First-principles data

Compound & Symmetry & Case & Method & Remark & Result \\
\hline
Sc2InGaAl2N6 & Amm2 & - & r2SCAN meta-GGA & doubtful: it includes the strain energy of another functional's geometry & enthalpy of mixing ΔH_mix from the I4mm end members ScInAlN₃ and ScGaAlN₃ 16.83 meV per atom \\
Zr2Rh & I4/mcm & Pd substituting for Rh, 1 in 8 & DFT-LDA & doubtful: it includes the strain energy of another functional's geometry & ΔE_sub 0.14 eV \\
Zr₂SnBaO₆ & No. 25 & Au_Sn, 1 in 4 & r²SCAN+rVV10 & - & total magnetization of the cell 1 Bohr magnetons; maximum local spin moment 0.212 Bohr magnetons \\
Ag & No. 225 & Mn_Ag, 1 in 27 & GGA-PBEsol & - & unit-cell parameter a 4.047 Å; doped-site bond distance d_avg, averaged over the 12 nearest neighbours 2.844 Å; relative change in mean atomic volume -0.409 % \\